{"compound": "ZrAl", "space_group": "Cmcm", "system": "O at a vacancy of Al near Al on Zr's site", "method": "r²SCAN", "remark": "may depend on the cell's size", "distance from the O defect atom to the nearest Al site of the perfect lattice [Å]": 1.12}